First-principles data

amorphous InGaO_x (In/Ga = 1/5), Ga atom (bonded to 4 O; 3.73 Å from the defect) at an O vacancy (charge +2; the missing O was bonded to 3 Ga; nearest metals Ga at 2.2 Å, Ga at 2.6 Å, Ga at 2.9 Å, Ga at 3.1 Å and Ga at 3.1 Å) by r²SCAN (remark: not checked against measurements; a learned potential made the glass; without the cell's charged background, about 0.2 eV higher per unit of positive charge; with the core hole its sign may differ) => initial-state Ga 1s binding energy relative to the average for gallium in the defect-free film 0.11 eV, defect-induced initial-state shift in the Ga 1s binding energy of the same atom 0.23 eV
amorphous Ga-Zn oxide (Ga:Zn = 2:1), Ga atom (bonded to 4 O; 3.83 Å from the defect) at interstitial H (charge -1; as H on metal; nearest metals Ga at 1.7 Å, Zn at 1.8 Å, Ga at 2.2 Å, Zn at 3.0 Å and Ga at 3.1 Å) by r²SCAN (remark: not checked against measurements; a learned potential made the glass; usually not the lowest form at this charge; without the cell's charged background, about 0.2 eV higher per unit of positive charge; with the core hole its sign may differ) => initial-state Ga 1s binding energy relative to the average for gallium in the defect-free film 0.28 eV, defect-induced initial-state shift in the Ga 1s binding energy of the same atom -0.14 eV
amorphous GaZnO_x (Ga/Zn = 5/1), Ga atom (bonded to 5 O; to 4 O without the defect; 2.52 Å from the defect) at interstitial H (charge -1; as a hydroxyl; nearest metals Ga at 2.5 Å, Ga at 2.5 Å, Ga at 2.5 Å, Zn at 2.6 Å and Ga at 3.2 Å) by r²SCAN (remark: not checked against measurements; a learned potential made the glass; metals trap two of the electrons; without the cell's charged background, about 0.2 eV higher per unit of positive charge; with the core hole its sign may differ) => initial-state Ga 1s binding energy relative to the average for gallium in the defect-free film 0.28 eV, defect-induced initial-state shift in the Ga 1s binding energy of the same atom -0.12 eV
amorphous InGaO_x (In/Ga = 3/1), Ga atom (bonded to 4 O; to 5 O without the defect; 2.38 Å from the defect) at an O vacancy holding one H (charge +1; as H on metal; the missing O was bonded to 2 In and 2 Ga; nearest metals Ga at 1.9 Å, In at 2.3 Å, Ga at 2.4 Å, In at 2.5 Å and Ga at 3.4 Å) by r²SCAN (remark: not checked against measurements; a learned potential made the glass; the structure isn't a minimum in HSE06; includes a lasting rearrangement of the glass; without the cell's charged background, about 0.2 eV higher per unit of positive charge; with the core hole its sign may differ) => initial-state Ga 1s binding energy relative to the average for gallium in the defect-free film 0.55 eV, defect-induced initial-state shift in the Ga 1s binding energy of the same atom 0.29 eV
amorphous InGaO_x (In/Ga = 1/2), Ga atom (neighbours O at 1.87, 1.92, 2.13 and 2.18 Å; H at 1.55 Å; nearest metal Ga at 2.87 Å; 1.55 Å from the defect) at an O vacancy holding one H (charge +1; as H on metal; the missing O was bonded to 2 In and 1 Ga; nearest metals Ga at 1.9 Å, In at 2.7 Å, Ga at 3.0 Å, Ga at 3.2 Å and In at 3.2 Å) by r²SCAN (remark: not checked against measurements; a learned potential made the glass; without the cell's charged background, about 0.2 eV higher per unit of positive charge; with the core hole its sign may differ) => initial-state Ga 1s binding energy relative to the average for gallium in the defect-free film 0.24 eV, defect-induced initial-state shift in the Ga 1s binding energy of the same atom -0.08 eV
amorphous InGaZnO_x (In/Ga/Zn molar ratio 2/3/1), Ga atom (bonded to 5 O; 2.51 Å from the defect) at an O vacancy holding two H (charge +2; as one H on metal and a hydroxyl; the missing O was bonded to 2 In and 2 Ga; nearest metals Ga at 1.9 Å, Ga at 2.4 Å, In at 2.5 Å, In at 3.0 Å and In at 3.4 Å) by r²SCAN (remark: not checked against measurements; a learned potential made the glass; without the cell's charged background, about 0.2 eV higher per unit of positive charge; with the core hole its sign may differ) => initial-state Ga 1s binding energy relative to the average for gallium in the defect-free film 0.15 eV, defect-induced initial-state shift in the Ga 1s binding energy of the same atom 0.34 eV
amorphous form of Ga2O3, Ga atom (bonded to 5 O; 3.96 Å from the defect) at interstitial H (charge -1; as a hydroxyl; nearest metals Ga at 2.3 Å, Ga at 2.3 Å, Ga at 2.4 Å, Ga at 2.5 Å and Ga at 2.9 Å) by r²SCAN (remark: not checked against measurements; a learned potential made the glass; metals trap two of the electrons; includes a lasting rearrangement of the glass; without the cell's charged background, about 0.2 eV higher per unit of positive charge; with the core hole its sign may differ) => initial-state Ga 1s binding energy relative to the average for gallium in the defect-free film 0.23 eV, defect-induced initial-state shift in the Ga 1s binding energy of the same atom 0.05 eV
amorphous InGaZnO_x (In/Ga/Zn molar ratio 1/4/1), Ga atom (neighbours O at 1.81, 1.81 and 1.84 Å; H at 1.57 Å; nearest metal Ga at 3.01 Å; 1.57 Å from the defect) at interstitial H (charge -1; as H on metal; nearest metals Ga at 1.6 Å, Ga at 1.8 Å, Zn at 2.8 Å, Ga at 3.1 Å and In at 3.2 Å) by r²SCAN (remark: not checked against measurements; a learned potential made the glass; usually not the lowest form at this charge; without the cell's charged background, about 0.2 eV higher per unit of positive charge; with the core hole its sign may differ) => initial-state Ga 1s binding energy relative to the average for gallium in the defect-free film -0.14 eV, defect-induced initial-state shift in the Ga 1s binding energy of the same atom -0.13 eV